DFT results

transition-state theory on optB88-vdW//r²SCAN+rVV10 predicts that the reaction [CH3S]* + HfCp(NMe2)3 → NMe2* + [CH3S]Hf(C5H5)(NMe2)2 (HfCp(NMe2)3 = (cyclopentadienyl)tris(dimethylamido)hafnium) at a full inhibitor layer of methanethiol (bound by MeSH + OH* → CH3S* + H2O; 3.3 per nm²), less one molecule per cell, on amorphous HfO2 with 6.7 OH per nm² (1.19 nm² cell, gas at 10 Pa) (remark: not checked against measurements; one patch of a glass that a learned potential made; with estimated vibrations) has a lg(k/s⁻¹) for the reaction starting from the adsorbed state, 250 °C of -1.9. scalar-relativistic MP2 gives an isolated neutral P–S atom pair (lowest electronic state obtained, classical binary collision, repulsive part of the potential only, energy in the centre-of-mass frame) (remark: not checked against measurements) a σMT(E = 100 eV) of 3.12 Å², a σMT(E = 300 eV) of 1.68 Å², a σMT(E = 1000 eV) of 0.749 Å² and a σMT(E = 3000 eV) of 0.312 Å². ωB97X-D3(BJ) predicts that gaseous ZrMe4 (name: tetramethylzirconium) has a central atom–ligand distance d(Zr–C) of 2.216 angstrom and an angle C-Zr-C of 109 degrees. r²SCAN+rVV10 predicts that B-substituted wurtzite GaN (8.33% cation-site substitution) (zero pressure, one Ga44B4N48 SQS, single-domain state) (remark: not checked against measurements) has a piezoelectric stress constant e33 of 0.60 C/m², a piezoelectric stress constant e31 of -0.39 C/m², a piezoelectric stress constant e15 of -0.26 C/m² and a piezoelectric modulus e31,f of a laterally clamped film of -0.53 C/m². r²SCAN+rVV10 predicts that one Cu atom on free-standing graphene bearing a double vacancy with 4 rim substitutions alternating between N and O (remark: this method missed its lab check) has a binding energy at the global-minimum site with respect to the free atom, positive if bound of 3.02 eV, an energy at the top of the pass-through barrier, relative to the atom far from the sheet of -2.98 eV, a most favourable site energy per Cu atom relative to bulk Cu of 1.12 eV, a transition-state energy for passing through the sheet, relative to bulk Cu of 1.16 eV, an energy change from an adatom on the pristine sheet to the most stable site of -2.39 eV and a saddle-point energy for permeation through the sheet, relative to an adatom on the pristine sheet of -2.35 eV. HSE06-D3(BJ)//r²SCAN+rVV10 gives the reaction O-H* + SiH3(NMe2) → O-SiH3* + HNMe2 (first ligand exchange) on a-SiO2 surface, OH coverage 4.1 nm⁻² (surface supercell of 1.45 nm²) (remark: r2SCAN+rVV10 missed its lab check on barriers; a lower path may exist; one patch of a glass that a learned potential made) a transition-state energy relative to the adsorbed state of 0.24 eV, an apparent activation energy (TS relative to the separated reactants) of -0.64 eV, a ΔE‡_rev (adsorbed products) of 0.61 eV and a max(Ej − Ei) over all states i and later states j of the reaction path, including the desorbed state of 0.67 eV. r²SCAN + defect scattering theory gives CaSi (Cmcm) (remark: not checked against measurements; this defect holds the excess only below a site fraction of about 2e-04 at 400 °C) an off-stoichiometry residual resistivity coefficient per at.% Si excess, for Si-rich material with V_Ca vacancies at low defect concentration of 67.2 μΩ-cm. rev-vdW-DF2//r²SCAN+rVV10 predicts that the reaction Mo(MeCp)(CO)2(NO) → O* + C8H7MoNO2* (Mo(MeCp)(CO)2(NO) = dicarbonyl(methylcyclopentadienyl)(nitrosyl)molybdenum) at a full inhibitor layer of bis(dimethylamino)dimethylsilane (bound by SiMe2(NMe2)2 → SiC4H12N* + C2H6N*; 1.3 per nm²) on clean tungsten (110) surface (supercell area of 1.48 nm²) (remark: not checked against measurements; a spectator ligand has slipped on or left its metal; the inhibitors move aside, over an unknown barrier) has a ΔE_rxn (separated reactants → adsorbed products) of -3.21 eV.